Computed values

crystal; symmetry; functional; theoretical band-gap energy [eV]
aluminium antimonate; P3_121; DFT-LDA; 2.6